We ran r2SCAN0 on rhombohedral SrSnF6 (space group R-3, No. 148) and found that its calculated energy gap is 9.56 eV.